First-principles data

We ran r2SCAN+rVV10 on the band of the skeletal bend at CH bonded to two C and Ru (mixed with the bend of CH bonded to two C and Ru; skeletal bend at Ru bonded to five C and two O; one mode per cell) at the reacting site before the step O-H* + O-Ru(C5H5)* → (O)2Ru* + CpH (earlier: RuCp2 binds at O-H and loses Cp as CpH) on amorphous SiO₂ surface carrying 4.1 × 10¹⁴ OH/cm² (1.5 nm² cell) (remark: one small patch, and a learned potential made the glass) and found that its proportion of the band due to the named motion is 44 %.
When the gas-phase dissociative electron attachment e⁻ + GaCl2(NMe3) → GaCl2⁻ + NMe3 is calculated with CCSD(T)//ωB97X-D3(BJ) (remark: not checked against measurements), the thermochemical onset at 0 K is -1.78 eV.
We ran r²SCAN on Sn interface diffusion at the Cu(111) ∥ TaN(0001) CSL interface (WC-type TaN, N termination) (matched at 4:3 surface cells, rotated by 30°, TaN strained by -0.6% and -0.6%) (remark: this method missed its lab check; an idealized interface) and found that its migration energy of the substitutional tin–copper vacancy complex along [1̄01] is 1.00 eV and its migration energy of the substitutional tin–copper vacancy complex along [12̄1] is 1.00 eV.
We ran PBEsol ΔSCF on HSE06 geometries on a Si atom (bonded to 3 O at 1.60 to 1.68 Å and 1 Si at 2.34 Å; 3.3 Å from the defect's centre; 1.2 Å into the amorphous SiO2 from the interface) at an O vacancy with added Cl (charge -1; 0.1 Å into the amorphous SiO2 from the interface) in a stack of amorphous SiO₂ with an orthorhombic Hf₀.₅Zr₀.₅O₂(100) overlayer (remark: atoms' shifts narrowly missed their lab check; one small model of the interface; the alloy is an ordered stand-in; includes a wider rearrangement of the stack; atoms move off their sites; the frozen core made Si's shifts 12% too large in test molecules) and found that its ΔBE(Si 2p) vs. the interior mean of defect-free amorphous SiO₂ is -1.09 eV, its Si 2p ΔBE (initial-state part, ref. mean BE inside a-SiO₂ without the defect) is -0.21 eV and its Si 2p final-state shift, referenced to the mean peak position in the interior of the pristine amorphous SiO₂ is -0.88 eV.
When the reaction H* + H* → H2(g) (recombinative desorption; both atoms leave one Si atom) with both atoms from the first of two neighbouring top atoms that aren't dimerised (SiH-H and SiH-H) on hydrogen-covered silicon (001)-2×1 surface with its in-plane lattice parameter changed by +3.0% (2.51 nm² cell) is calculated with ωB97M-V//r2SCAN+rVV10 (remark: r2SCAN+rVV10 missed its lab check on barriers; the saddle may be that of another motion), the activation energy (largest minimum-to-saddle rise) is 2.07 eV and the E_rev‡, largest minimum-to-saddle rise is 0.03 eV.
When a (010)-oriented freestanding β-Ga₂O₃ (C2/m) film 10 cation layers thick (indexed on a 12.2 × 3.0 × 5.8 Å cell, with 3 NH3 taken up on each face per 69 Å² cell) is calculated with r2SCAN+rVV10 (remark: not checked against measurements), the surface energy (mean of both faces, relative to the crystal and free NH3 at 0 K) is 0.59 J/m², the energy of formation from bulk β (C2/m) and free NH₃ at 0 K is 126.4 meV per cation and the reaction energy per NH₃ taken up by the bare film (negative if exothermic) is -1.719 eV.
When the band of the wag of SiH2 bonded to C and Si (mixed with the rock of CH3 bonded to Si; Si-C stretch of CH3 bonded to Si; one mode per cell) at the reacting site after the step SiH3CH3(g) → SiH2CH3* + H* (at the two atoms of one dimer (bare Si and bare Si)) on clean Si0.25Ge0.75(001)-2×1 (2.5 nm² cell) is calculated with rev-vdW-DF2 (remark: the product may have lower forms), the harm. freq. is 649 cm-1.
When the reaction Hf(CH3)(Cp)* → Hf(Cp)* + CH3* on Si-terminated HfSi(210) (axes b < c < a) is calculated with rev-vdW-DF2, the transition-state Hf–C bond length for the bond being broken is 3.91 Å, the ν‡ (magnitude of the imaginary frequency, fixed slab) is 126 cm-1, the q_Bader(ads) at the TS is -0.01 e and the ΔE_ZPE‡ for the forward reaction is -0.03 eV.
We ran HSE06-D3(BJ)//r2SCAN+rVV10 on the etch step *HfF4 + HF(g) → *HfF4-F + H (on 1 O), where F is shared with Hf (HF splitting its H-F bond) on a-HfO₂ with an areal fluorine density of 6.7×10¹⁴ cm⁻² (at a site where one Hf atom starts bonded to O at 1.96, O at 2.03, O at 2.03, F at 2.16, F at 2.18, F at 2.25, F at 2.43 Å, 1.19 nm² cell) (remark: not checked against measurements; one patch of a glass that a learned potential made; one site of one small amorphous model; the surface is metastable, as it has a lower form) and found that its E_ads before reaction (negative = bound) is -1.06 eV.
We ran LAK on r2SCAN geometries on an O atom (neighbours Ga at 1.83 Å (which has 4 O), Zn at 1.92 Å (4 O), Zn at 2.00 Å (3 O); 3.23 Å from the defect) at an O vacancy (charge 0; the missing O was bonded to 4 Zn; nearest metals Zn at 1.8 Å, Zn at 1.8 Å, Zn at 1.9 Å, Zn at 3.0 Å and Ga at 3.3 Å) in gallium zinc oxide (amorphous, 1 Ga per 1 Zn) (remark: such values missed their lab check; a learned potential made the glass) and found that its ¹⁷O NMR quadrupolar coupling parameter C_Q is 5.10 MHz and its η (EFG) is 0.42.
When Ge–Ge bond cleavage in GeH(GeH₃)₂-GeH₃ (Ge cluster model) by H2O, assisted by NH₃, in aqueous solution (3 further explicit waters, etchant at 1 mol/L, direct path with no adduct) is calculated with r2SCAN-D4/SMD//B3LYP-D4 (remark: this method missed its lab check; ωB97M-V's barriers for Ge and SiGe are far above those from measured etch rates), the Δ‡G at 25 °C (greatest increase from the reactants or any preceding local minimum) is 128.4 kJ mol⁻¹ and the log10 of the Eyring rate constant per bond (s⁻¹) at 25 °C and 1 M etchant is -9.7.
We ran r²SCAN on a Zn atom (bonded to 4 O; 3.46 Å from the defect) at an O vacancy holding one H (charge +1; as H on metal; the missing O was bonded to 1 In and 2 Zn; nearest metals Zn at 1.7 Å, Zn at 1.7 Å, Zn at 2.8 Å, In at 3.0 Å and In at 3.3 Å) in amorphous phase of In-Ga-Zn-O with 1:1:4 cation stoichiometry (remark: such values missed their lab check; a learned potential made the glass; includes a lasting rearrangement of the glass; the sign means little, as η is near 1) and found that its ⁶⁷Zn NMR quadrupolar coupling parameter C_Q is -11.9 MHz and its η (EFG) is 0.94.
We ran r2SCAN on HSE06 geometries on a nearest-neighbor Si_{C}–Ti_{Si} pair in 4H-SiC (space group P6₃mc) (4H polytype, charge +3, spin 1/2, on the quasi-cubic site of C and the quasi-cubic site of Si, about Cs symmetry, nucleus: Si with 3 C at 1.78 to 1.88 Å and 1 Ti at 2.25 Å, 2.25 Å from the atom with the most spin) (remark: the ground state is unsure; the isotropic part lacks core polarization) and found that its ²⁹Si isotropic hf coupling (Axx + Ayy + Azz)/3 is 22.3 MHz and its anisotropic ²⁹Si hyperfine constant b (A∥ = a + 2b) is 3.79 MHz.
When a 3-atom Nb cluster on the clean TiSi₂ (C54) (001) surface (lowest form found, including any reaction with the surface) is calculated with r2SCAN+rVV10 (remark: this method missed its lab check; may include a change of the surface itself; it reacts with the surface, and a lower structure may well be missing; the thin slab distorts; the surface is metastable, as it has a lower form), the energy gain per atom on clustering of isolated adatoms (positive if clustering is favorable) is -1.63 eV, the formation energy per atom with respect to bulk metal is -0.30 eV and the cohesive energy per atom of the adsorbed cluster, including its bonding to the surface, vs. free atoms (positive = bound) is 7.06 eV.
When the gas-phase protolysis Si(OCH3)4 + HBr → SiBr(OCH3)3 + CH3OH is calculated with PBE0-D3(BJ)//ωB97X-D3(BJ) (remark: the same calculation in ωB97M-V missed its lab check on activation energies), the singlet TS enthalpy relative to isolated reactants (T = 298 K) is 60.6 kJ mol⁻¹.
We ran r2SCAN+rVV10//rev-vdW-DF2 on the reaction Cu(P(CH3)3)(acac)* → Cu(CH3C(O)CHC(CH2)O)(P(CH3)3)* + H* on Al-terminated θ-CuAl2(001) precovered with 5.5 C2H5 per nm² (1.83 nm² cell, acac: acetylacetonate) (remark: the same calculation in rev-vdW-DF2 missed its lab check on clean surfaces' barriers; the surface itself rearranges; an adsorbed state may be short-lived; it may split as it lands; the layer rearranges into a higher form than its reference, and a lower one may exist) and found that its activation barrier relative to the adsorbed reactant is 1.03 eV.
When a random atom in amorphous In-Zn oxide (In:Zn = 1:1) (defect-free) is calculated with HSE06 ΔSCF on r2SCAN geometries (remark: not checked against measurements; a learned potential made the glass), the 1σ spread of the Zn 2p core-level binding-energy shift over 14 sites is 0.23 eV.
We ran r2SCAN+rVV10 on zinc blende Al0.75Sc0.25N with Ti on 8.33% of the cation sites and C on 8.33% of the anion sites (stress-free, one quasi-random Al32Sc12Ti4C4N44 cell) (remark: not checked against measurements) and found that its E − Ewz is 119.6 meV per formula unit.
We ran DD-r2SCAN + one-dimensional multiphonon theory with HSE06 coupling on Re_{Ti} in rutile TiO₂ (space group P4₂/mnm) (net spin 0 μB at charge +3 and 1 μB at charge +2) (remark: depends on the cell's size; from an extrapolated curve; other routes probably dominate; such values missed their lab check badly, and real capture can be far faster) and found that its electron capture cross-section σn at 300 K via direct multiphonon emission, defect charge q = +3 before capture is 1e-16 cm².
We ran LDA on GaN with 33.3% cation-site Gd doping in the layered-hexagonal (h-BN-type) phase, layers held planar (clamped to the wurtzite phase's (0001) plane at -3% biaxial strain, one quasi-random Ga32Gd16N48 cell) (remark: not checked against measurements) and found that its energy referenced to the wurtzite film is 422.3 meV per formula unit.
We ran r2SCAN+rVV10 on the band of the bend of OH bonded to two Al (mixed with the rock of CH3 bonded to Al; the 2nd highest in wavenumber of 3 such; 2 modes per cell) at the reacting site after the step O-SiMe3* + Al2Me6 → O-Al2Me5* + SiMe4 (earlier: SiMe3(NMe2) binds at O-H and loses NMe2 as HNMe2) on (0001)-oriented α-Al₂O₃ with a hydroxylated surface (15.3 bridging OH sites/nm²) (1.4 nm² cell) (remark: such values missed their lab check in r2SCAN+rVV10; the product may have lower forms; less sure, as it couples to atoms that were held) and found that its harmonic frequency ω of the band's lowest-frequency mode is 876 cm-1, its ω_harm (highest mode of the band) is 887 cm-1, its harmonic vibrational frequency for an electric field normal to the surface is 886 cm-1 and its harmonic wavenumber ν̃ probed by an in-plane electric field is 878 cm-1.
When Mn on Ge's site in cristobalite-like GeSe2 (space group I-42d) is calculated with DD-RSH-CAM (remark: a further charge may be stable; this method missed its lab check), the max. stable charge state q is 1 e and the lowest stable charge state is -2 e.
When an intermediate of the gas-phase ligand exchange WOCl4 + In(CH3)3 → WO(CH3)Cl3 + In(CH3)2Cl (singlet, with both the old and the new bonds) is calculated with ωB97M-V//ωB97X-D3(BJ) (remark: not checked against measurements), the enthalpy relative to the separated reactants at 298 K is -19.6 kJ mol⁻¹.
We ran r2SCAN on r2SCAN+rVV10 geometries on an O atom (bonded to C and Si; one of 3 alike) of intact adsorbed (3-aminopropyl)triethoxysilane on Ru(0001)-(1×1)-H with H in all fcc hollows (coverage 0.63 per nm²) (remark: at best metastable, as a reacted form is lower; the hole is probably overscreened in this small cell) and found that its final-state partial charge on O from Bader analysis, including the charge of the core hole is -0.79 e and its screening electrons gained by the adsorbate with the core hole (Bader count, which overstates charge transfer) is 0.29.